DFT results

[rev-vdW-DF2//r²SCAN+rVV10] a-SiO2 (4.1 OH/nm²), reaction [C5H9O2]* + Hf(NMe2)4 → NMe2* + [C5H9O2]Hf(NMe2)3 (Hf(NMe2)4 = tetrakis(dimethylamido)hafnium) at a full inhibitor layer of pivalic acid (bound by tBuCOOH + OH* → C5H9O2* + H2O; 2.8 per nm²), less one molecule per cell,, slab cell with a surface area of 1.45 nm² (remark: not checked against measurements; an unconfirmed saddle; one patch of a glass that a learned potential made; the slab has a lower form): energy of the transition state with respect to the separated reactants = 0.51 eV, activation energy Ea referenced to the adsorbed state = 1.36 eV